## Na2FeGeS4 [C2, monoclinic], 120° spiral spin structure
HSE06 results
net magnetic moment: 0.00 μB/atom